At the DFT-r2SCAN level, Sc3TaCo4 (space group P4/mmm) (-1% biaxial strain parallel to (001)) shows a density of states within about 0.2 eV of the Fermi energy of 0.773 states/eV per atom, a strain energy per atom of 2.348 meV/atom and a mean in-plane stress (negative in compression) of -2.106 GPa.